First-principles data

- trigonal Br6IrLiNa2 in No. 164: rev-vdW-DF2 ΔHf -1.18 eV per atom
- tetragonal InNi2Zn in No. 123: DFT (PBEsol) (remark: without LO-TO splitting) ω_max(Γ) 241 cm^-1
- monoclinic Al2InN6Y3 in No. 12: HSE06 hybrid DFT calculated bandgap energy 2.11 eV
- tetragonal CSiTi2 in No. 123, +1% uniaxial strain parallel to [100]: AM05 density of states within about 0.2 eV of the Fermi energy 0.224 states/eV per atom, average vF 3.253 10⁵ m/s
- CrB-type tantalum monoboride: MACE-MPA-0 (machine-learned potential) wavenumber of the lowest-lying optical phonon at the Brillouin zone centre (negative if imaginary) 162.0 cm^-1
- rhombohedral Ag2F6Pt in No. 148: r2SCAN meta-GGA ΔHf -1.44 eV per atom
- orthorhombic cadmium metaborate in No. 66: B3LYP volume per atom 9.7 Å^3/atom
- orthorhombic AsO4P in No. 63: r2SCAN meta-GGA (remark: without LO-TO splitting) ω_max(Γ) 1089 cm^-1